First-principles data

4H-CSi, defect pair of vanadium substituting for silicon and aluminum substituting for silicon, lowest-energy configuration for each charge state by DD-r²SCAN (remark: not checked against measurements) -> relaxation volume (charge 0) 5.4 Å³, slope of the formation energy with tensile biaxial strain in the (001) plane (charge 0) -180 meV/%, slope of the formation energy with tensile strain under uniaxial stress along [100] (charge 0, minimum over orientations) -77 meV/%, slope of the formation energy with tensile strain under uniaxial stress along [100] (charge 0, maximum over orientations) -69 meV/%
monoclinic Al7BN8 in Cm, #8, strontium substituting for boron, ordered alloy by r²SCAN -> distance from the Sr atom to its nearest neighbour, N (charge 0) 2.34 Å, displacement of the Sr atom from the lattice site (charge 0) 0.10 Å, distance from the Sr atom to its nearest neighbour, N (charge -1) 2.34 Å, displacement of the Sr atom from the lattice site (charge -1) 0.15 Å
hexagonal B2Hf in P6/mmm, #191, tantalum substituting for hafnium by RPBE on r²SCAN geometries (remark: not checked against measurements; may not be converged with the cell's size) -> solution energy (against bulk Ta and bulk Hf) 0.89 eV
the gas-phase dissociative electron attachment e⁻ + ZnMe(iBu) → Zn(iBu) + CH3⁻ by CCSD(T)//ωB97X-D3(BJ) (remark: not checked against measurements) -> thermochemical threshold energy at 0 K 3.11 eV